Calculated properties

We ran PET-OMAD-S (machine-learned potential) on a substitutional copper impurity at the zinc site ($\mathrm{Cu_{Zn}}$) (6-fold site) in rhombohedral Ca$_{3}$PtZn$_{8}$ (R-3m, #166) (1-in-32 replacement) and found that its substitutional energy is 0.07 eV.

We ran r²SCAN on a substitutional silicon impurity at the gallium site ($\mathrm{Si_{Ga}}$) in triclinic In$_{3}$GaP$_{2}$Sb$_{2}$ (P1, #1) (1-in-4 replacement) and found that its substitutional energy is 1.27 eV.

We ran AM05 on a substitutional tungsten impurity at the zinc site ($\mathrm{W_{Zn}}$) in zinc-blende ZnS (F-43m, #216) (1-in-16 replacement) (remark: doubtful: it includes the strain energy of another functional's geometry) and found that its substitutional energy is 4.78 eV.

When a substitutional ruthenium impurity at the germanium site ($\mathrm{Ru_{Ge}}$) (6-fold site) in tetragonal germanium nitride (I4$_{1}$/amd, #141) (1-in-12 replacement) is calculated with PBEsol, the substitutional energy is 1.72 eV.

When a substitutional yttrium impurity at the scandium site ($\mathrm{Y_{Sc}}$) in 2H-ScCuO$_{2}$ (1-in-8 replacement) is calculated with r²SCAN+SOC (remark: doubtful: it includes the strain energy of another functional's geometry), the substitutional energy is 0.36 eV.

We ran SOGGA on a substitutional yttrium impurity at the scandium site ($\mathrm{Y_{Sc}}$) in monoclinic ScInGe$_{2}$O$_{7}$ (C2, #5) (1-in-4 replacement) (remark: doubtful: it includes the strain energy of another functional's geometry) and found that its substitutional energy is -0.41 eV.

When a substitutional thallium impurity at the indium site ($\mathrm{Tl_{In}}$) (11-fold site) in trigonal Pt$_{2}$In$_{3}$ (P-3m1, #164) (1-in-18 replacement) is calculated with PBEsol, the substitutional energy is 0.87 eV.

We ran HSE06 on a substitutional tantalum impurity at the scandium site ($\mathrm{Ta_{Sc}}$) in trigonal ScNi$_{2}$P$_{2}$ (P-3m1, #164) (1-in-6 replacement) and found that its substitutional energy is 1.18 eV.

When a substitutional zinc impurity at the gallium site ($\mathrm{Zn_{Ga}}$) in hexagonal Ti$_{4}$GaGeN$_{2}$ (P-6m2, #187) (1-in-4 replacement) is calculated with rev-vdW-DF2 (remark: doubtful: it includes the strain energy of another functional's geometry), the substitutional energy is 0.63 eV.

We ran r²SCAN+D3(BJ)-ATM on a tungsten substitutional on niobium (W_Nb) in Cs2AgNbSe4 (Fddd, #70) (1/4 substitution) (remark: doubtful: it includes the strain energy of another functional's geometry) and found that its substitutional energy is 2.56 eV.

We ran PBEsol on Bi substituting for Mg (site 1 of 2) in Mg3Pb5S8 (Amm2) (1 in 6) (remark: doubtful: it relaxed to a cell whose proportions differ from the given one's by over 8%) and found that its substitutional energy is 2.62 eV.

We ran PET-OMat-S (machine-learned potential) on a substitutional tantalum impurity at the scandium site ($\mathrm{Ta_{Sc}}$) in hexagonal ScPt$_{2}$Zn$_{3}$ (P6/mmm, #191) (1-in-6 replacement) and found that its substitutional energy is 1.94 eV.

When Ge substituting for Sn in PdAgSn4 (P4/mmm) (1 in 16) is calculated with HSE06, the substitutional energy is 0.44 eV.

When a substitutional bismuth impurity at the tellurium site ($\mathrm{Bi_{Te}}$) (next to 1 Cd and 3 Zn) in monoclinic CdZnSeTe (Pm, #6) (1-in-8 replacement) is calculated with vdW-DF3-opt1 (remark: doubtful: it includes the strain energy of another functional's geometry), the substitutional energy is 1.90 eV.

We ran r²SCAN on Pt substituting for Ag (14-fold site) in Sc4ZrAg3 (P4/mmm) (1 in 12) and found that its substitutional energy is -2.29 eV.

When a substitutional silicon impurity at the antimony site ($\mathrm{Si_{Sb}}$) (site 1 of 3) in monoclinic In$_{2}$Al$_{2}$PSb$_{3}$ (Pm, #6) (1-in-12 replacement) is calculated with PET-OMat-S (machine-learned potential), the substitutional energy is 0.63 eV.

We ran r²SCAN on a substitutional gold impurity at the palladium site ($\mathrm{Au_{Pd}}$) (14-fold site) in trigonal Mg$_{2}$Pd$_{4}$In$_{3}$ (P-3m1, #164) (1-in-16 replacement) and found that its substitutional energy is 0.42 eV.

When a substitutional gadolinium impurity at the molybdenum site ($\mathrm{Gd_{Mo}}$) in β-molybdenum disilicide (1-in-9 replacement) is calculated with r²SCAN, the substitutional energy is 2.66 eV.

We ran PBEsol on a substitutional zirconium impurity at the strontium site ($\mathrm{Zr_{Sr}}$) in tetragonal SRO (I4/mcm, #140) (1-in-8 replacement) (remark: doubtful) and found that its substitutional energy is -0.57 eV.

When a substitutional molybdenum impurity at the tantalum site ($\mathrm{Mo_{Ta}}$) in cubic Ta$_{3}$Al$_{2}$C (P4$_{1}$32, #213) (1-in-12 replacement) is calculated with PBEsol (remark: doubtful), the substitutional energy is 0.51 eV.

We ran LDA on a substitutional silicon impurity at the indium site ($\mathrm{Si_{In}}$) in rhombohedral InGa$_{5}$P$_{6}$ (R3, #146) (1-in-4 replacement) (remark: doubtful: it includes the strain energy of another functional's geometry) and found that its substitutional energy is 0.80 eV.

When Sr substituting for Y in Mg3La4Y (P4/mmm) (1 in 4) is calculated with r²SCAN, the substitutional energy is 0.43 eV.

We ran LDA on a substitutional thallium impurity at the indium site ($\mathrm{Tl_{In}}$) in delafossite silver indium oxide (R-3m, #166) (1-in-7 replacement) (remark: doubtful: it includes the strain energy of another functional's geometry) and found that its substitutional energy is 2.58 eV.

We ran HSE06 on a substitutional cobalt impurity at the bismuth site ($\mathrm{Co_{Bi}}$) in rhombohedral Ba$_{2}$BiTaO$_{6}$ (1-in-4 replacement) (remark: doubtful: it includes the strain energy of another functional's geometry) and found that its substitutional energy is -0.04 eV.